Simulation summary

We ran r2SCAN+rVV10 on the reaction Hf-N + H2 → Hf-H + H-N of one molecule with one Hf-N bond in amorphous Hf2Si2O5N2 (at one 2.05 Å bond picked for a low product, with the attacked Hf bonded to 3 N and 3 O, and the leaving N to 1 Si and 2 Hf at angles of 116° and 130° to the bond, before the molecule comes) (remark: a learned potential made the glass) and found that its partial charge of the attacked hafnium from Bader analysis is 2.53 e and its Bader charge on the leaving N atom is -1.93 e.